First-principles data

formula; space group; functional; calculated band-gap energy [eV]
hexagonal AuAgIn; P63/mmc; revPBE; 0.00